DFT results

When [MoF2(OH)(H2O)3] dissolved in water (octahedrally coordinated, quartet spin state) is calculated with B3LYP-D4/C-PCM with no outer waters, the interatomic distance between bonded molybdenum and fluorine atoms is 2.013 Å, the molybdenum–hydroxide bond length is 2.034 Å, the shortest Mo–Ow bond distance is 2.223 Å and the longest Mo–water bond distance is 2.253 Å. When [MoF4(H2O)2] dissolved in water (geometry: octahedral, multiplicity: 3) is calculated with B3LYP-D4/C-PCM with no outer waters (remark: a structure keeps a stray imaginary mode), the interatomic distance between bonded molybdenum and fluorine atoms is 1.928 Å and the distance between molybdenum and the coordinated water oxygen is 2.147 Å.